Calculations on a Si atom (in C3H7Cl2Si; bonded to C and 2 Cl, and to 2 Cu of the surface) of reacted Si(nPr)Cl3 (split into C3H7Cl2Si (on Cu) and Cl (on Cu)) on bare Cu(111) (coverage 1.14 per nm²) with PBEsol ΔSCF on r2SCAN+rVV10 geometries (remark: not checked against measurements; other products may be lower) yield a core-level Si 2p3/2 binding-energy shift (relative to Si bonded to C and 3 Cl in gaseous Si(nPr)Cl3, after adding the adsorbate-free surface's work function) of -2.94 eV.
Calculations on the gas-phase dissociative ionization e⁻ + GeH2Et → GeH2⁺ (as loosely held pieces) + C2H5 + 2 e⁻ with B2GP-PLYP-D3(BJ)//ωB97X-D3(BJ) (remark: not checked against measurements) yield a thermochemical threshold at 0 K of 10.77 eV.
Calculations on an O atom (bonded to 2 Hf at 2.01 to 2.11 Å and 1 Ga at 2.09 Å; 0.4 Å into the amorphous InGaZnO4 from the interface) in a stack of a-HfO<sub>2</sub>/a-InGaZnO<sub>4</sub> stack with PBEsol ΔSCF on HSE06 geometries (remark: atoms' shifts narrowly missed their lab check; one small model of the interface) yield an O 1s binding energy shift relative to the average inside the amorphous InGaZnO<sub>4</sub> of -0.58 eV, an initial-state contribution to the O 1s core-level shift relative to the mean line inside the amorphous InGaZnO<sub>4</sub> of -0.70 eV and a final-state part of the O 1s CLS (vs. a-InGaZnO<sub>4</sub> interior mean) of 0.12 eV.
With r²SCAN, we obtain for a phosphorus substitutional on silicon in zircon-type HfSiO<sub>4</sub> (N↑ − N↓ equivalent to 0 μB at q = +1 and 1 μB at q = 0) (remark: one charge is never the lowest (negative U); the carrier changes its orbital on the way; such barriers missed their lab check, and real ones can be far lower) a classical h⁺ capture barrier (CCD curve crossing, q<sub>initial</sub> = 0) of 1.10 eV.
Calculations on the net ALD reaction Ta(CH<sub>3</sub>O)<sub>5</sub>(g) + 2/3 Si<sub>3</sub>H<sub>8</sub>(g) → TaSi<sub>2</sub>(s) + 61/6 H<sub>2</sub>(g) + 5 CO(g) with optB88-vdW//rev-vdW-DF2 (remark: this method missed its lab check, putting depositions too far uphill) yield a reaction energy (electronic) of 10.16 eV, a Gibbs reaction energy at 200 °C, all gases at 1 bar each of 0.19 eV, a Gibbs reaction energy at 300 °C, all gases at 1 bar each of -1.48 eV and a Gibbs reaction energy at 400 °C, all gases at 1 bar each of -3.15 eV.
With r²SCAN, we obtain for an O atom (bonded to 2 In and 1 Ga at 1.81 to 2.08 Å) in amorphous In-Ga-O with In:Ga = 1:5 (pristine, quenched model 1) (remark: such values missed their lab check; a learned potential made the glass) a ¹⁷O C_Q of 4.91 MHz and an EFG asymmetry parameter η of 0.58.
With B2GP-PLYP-D3(BJ)//ωB97X-D3(BJ), we obtain for e + WOBr → Br + WO+ + 2e (dissociative ionization, gas phase) (remark: not checked against measurements) a thermochemical threshold at 0 K of 11.76 eV.
Calculations on LuCoGa<sub>5</sub> (No. 123) (at the r2SCAN equilibrium geometry) with r2SCAN + Boltzmann transport with a constant mean free path (remark: not checked against measurements) yield a three-axis average of the transverse orbital MR at a field-mean free path product of 100 T nm of 1.6 %, a three-axis average of the transverse orbital MR at a field-mean free path product of 1000 T nm of 41 %, a three-axis-averaged longitudinal orbital magnetoresistance at Bλ = 100 T·nm of 0.41 % and a three-axis-averaged longitudinal orbital magnetoresistance at Bλ = 1000 T·nm of 9.2 %.
With r²SCAN, we obtain for boron diffusing interstitially in OsAl (No. 221) (remark: not checked against measurements) a migration barrier for 3D diffusion without ZPE correction of 1.82 eV and an E<sub>m</sub> (3D diffusion, with ZPE) of 1.78 eV.
Calculations on gaseous GaMe2(OiPr) (name: isopropoxodimethylgallium) with CCSD(T)//ωB97X-D3(BJ) (remark: not checked against measurements) yield a vertical ionization potential of 9.63 eV, an IE_ad of 8.84 eV, an electron affinity (adiabatic) of 0.06 eV and a first VDE of the corresponding monoanion of 0.99 eV.
With HSE06 on r2SCAN geometries, we obtain for an O atom (bonded to 3 In and 1 Zn; 2.93 Å from the defect) at an O vacancy holding one H (charge +1; as H on metal; the missing O was bonded to 3 In; nearest metals In at 2.1 Å, In at 2.3 Å, In at 2.5 Å, In at 3.1 Å and In at 3.2 Å) in amorphous In-Zn-O with In:Zn = 5:1 (remark: such values missed their lab check; a learned potential made the glass) a ¹⁷O C_Q of 3.96 MHz.
Calculations on a hafnium substitutional on aluminum in sapphire (Al<sub>2</sub>O<sub>3</sub>) (N↑ − N↓ equivalent to 1 μB at q = 0 and 0 μB at q = -1) with r²SCAN (remark: one vibration describes it poorly; from an extrapolated curve; such values missed their lab check) yield a Huang–Rhys S of the final charge state -1 after a vertical transition at the geometry of charge state 0 of 33.
Calculations on an O atom (bonded to 3 In and 1 Ga; 2.87 Å from the defect) at interstitial H (charge -1; as H on metal; nearest metals In at 1.8 Å, In at 2.2 Å, Ga at 2.3 Å, In at 2.6 Å and Ga at 3.5 Å) in amorphous In-Ga-O with In:Ga = 2:1 with r²SCAN (remark: such values missed their lab check; a learned potential made the glass; usually not the lowest form at this charge) yield a ¹⁷O C_Q of 3.34 MHz and an EFG asymmetry parameter η of 0.10.
With LAK on r2SCAN geometries, we obtain for an O atom (bonded to 1 In, 2 Ga and 1 Zn; 3.89 Å from the defect) at interstitial H (charge -1; as H on metal; nearest metals Ga at 1.8 Å, In at 2.0 Å, Ga at 2.9 Å, In at 2.9 Å and In at 3.0 Å) in amorphous InGaZnO<sub>4</sub> (a-InGaZnO<sub>4</sub>) (remark: such values missed their lab check; a learned potential made the glass; usually not the lowest form at this charge) a ¹⁷O C_Q of 3.23 MHz.
Calculations on O-bound H⁺ at the 180° (11-20) DW in wz-ZnO (armchair inversion domain boundary, defect charge state +1, one defect per 116 Å² of wall area, wall kept planar as it moves) with HSE06 on r2SCAN+rVV10 geometries (remark: not checked against measurements; the defect partly reverses its neighbours; uncorrected for its images' field, which can attract the wall) yield an activation energy for the domain wall to step through the defect (easier direction) of 0.857 eV, an activation energy of the single wall step that crosses the defect, taken in the harder direction of 0.858 eV, an E<sub>a</sub> for domain-wall motion past the defect (overall, easy direction) of 1.271 eV and an overall DW propagation barrier across the defect site (harder direction) of 1.271 eV.
Calculations on the gas-phase dissociative electron attachment e⁻ + Ti(OtBu)2 → Ti(OtBu)⁻ + OtBu with r2SCAN-D4//ωB97X-D3(BJ) (remark: not checked against measurements) yield a thermochemical threshold at 0 K of 4.36 eV.
Calculations on the gas-phase dissociation CF3CF=CHF⁺ → CHF=CF⁺ + CF3 (parent molecule: (Z)-1,2,3,3,3-pentafluoropropene) with ωB97M-V//ωB97X-D3(BJ) (remark: not checked against measurements; a ground state's spin is unsure) yield a D(0 K) of 3.98 eV.
Calculations on gaseous AlH2(NHtBu) (name: (tert-butylamido)dihydridoaluminium) with binary-encounter-Bethe (BEB) theory on Hartree-Fock orbitals with an ωB97M-V threshold (remark: not checked against measurements) yield an electron-impact ionisation rate coefficient for Maxwellian electrons at kT = 2 eV of 3.8e-16 m³/s, an electron-impact ionisation rate coefficient for Maxwellian electrons at kT = 3 eV of 3.1e-15 m³/s, an electron-impact ionisation rate coefficient for Maxwellian electrons at kT = 5 eV of 2.1e-14 m³/s and an electron-impact ionisation rate coefficient for Maxwellian electrons at kT = 10 eV of 1.1e-13 m³/s.
With r2SCAN ΔSCF, we obtain for a sulfur substitutional on oxygen in beta-Ga<sub>2</sub>O<sub>3</sub> (charge +2, on the O site with 3 Ga at 1.84 to 1.94 Å, atom: O with 1 S at 1.69 Å and 2 Ga at 1.95 to 2.19 Å, 1.7 Å from the defect) (remark: such values missed their lab check) an O 1s XPS chemical shift vs. the equivalent site in the defect-free crystal of 2.53 eV, an O 1s core-level binding energy shift relative to the average over O sites in the perfect crystal of 2.30 eV, an initial-state O 1s binding-energy shift with respect to the corresponding site in the pristine crystal of 2.76 eV and a final-state relaxation contribution to the O 1s BE shift from the perfect-lattice value at the same site of -0.23 eV.
Calculations on one H atom on free-standing pristine graphene with HSE06-D3(BJ) on r2SCAN+rVV10 geometries (remark: r2SCAN+rVV10 missed the one such barrier measured; the atom probably desorbs more easily than it passes; partly strain, at r2SCAN+rVV10's lattice constant) yield an activation energy for crossing the sheet from the site where it lands of 4.30 eV.
Calculations on PdSi (Pnma) (0.2 at.% excess Si) with PBEsol + dilute-defect thermodynamics (remark: the same calculation in r2SCAN missed its lab check on diffusion in compounds; a lower path may exist) yield an effective activation energy for Pd vacancy-mediated diffusion along the a axis at 300 °C (formation + migration) of 2.50 eV, an Arrhenius activation energy of D<sub>a</sub> for the Pd antisite-vacancy pair at 300 °C, including defect formation and migration of 6.46 eV, an Arrhenius activation energy of D<sub>a</sub> for the Si antisite-vacancy pair at 300 °C, including defect formation and migration of 2.18 eV, an effective diffusion activation energy parallel to a at 300 °C, divacancy mechanism, including formation and migration terms of 2.62 eV and an E<sub>a</sub>,eff(Si_i, ∥a, 300 °C), formation plus migration of 2.86 eV.
Calculations on heavily tantalum-doped β-Ga<sub>2</sub>O<sub>3</sub> (C2/m) with dopants occupying 4.17% of the gallium sites (1.6×10²¹ atoms/cm³) (ordered neutral dopants, site CN = 6 (O neighbors), undoped-host lattice (r2SCAN), w/o SOC) with HSE06 on r2SCAN geometries (remark: this method missed its lab check) yield an electron optical effective mass along a from the rigid bands of the pristine host at equal carrier density of 0.482 m0, an optical effective mass along b of the undoped host in the rigid-band approximation at the same electron concentration of 0.460 m0 and an electron optical effective mass perpendicular to both a and b from the rigid bands of the pristine host at equal carrier density of 0.457 m0.
With HSE06-D3//r2SCAN+rVV10, we obtain for Si<sub>2</sub>Cl<sub>6</sub> on the Si(100)-(2×1):Cl surface, one Cl on every dimer atom (coverage 0.85 × 10¹⁴ cm⁻², molecular state) (remark: not checked against measurements) an adsorption energy (negative if bound) of -0.51 eV.
With harmonic transition-state theory on RPBE//rev-vdW-DF2, we obtain for the elementary step HCl* + O* → OH* + Cl* on Al<sub>3</sub>Sc(111) with mixed Al/Sc termination a log10 of the forward rate constant in site⁻¹ s⁻¹ at 200 °C and unit coverages of 9.8, a log10 of the forward rate constant in site⁻¹ s⁻¹ at 300 °C and unit coverages of 10.1, a log10 of the forward rate constant in site⁻¹ s⁻¹ at 400 °C and unit coverages of 10.2 and a log10(k<sub>rev</sub>/s⁻¹) at 300 °C, per site at unit coverages of 7.0.